Computed values

Compound & Symmetry & Case & Functional & Remark & Result \\
\hline
Zn3STe2 & P3m1 & - & PET-OMAD-S (machine-learned potential) & without LO-TO splitting & top optical phonon 314 cm-1 \\
C$_4$Si & #160 & -1.2% uniaxial strain along [0001] & GFN1-xTB (tight binding) & - & mean electron mass 0.75 m_e \\
CBrN & P4/nmm & at 1.5 GPa & HSE06+D3 & - & calculated band gap 6.35 eV \\
Mo$_2$WVSe$_5$Te$_3$ & #6 & - & optB88-vdW & doubtful: the average over energy may be far from the value at the Fermi level itself, and can even change the other way & density of states within about 0.4 eV of the Fermi level 0.420 states/eV per atom \\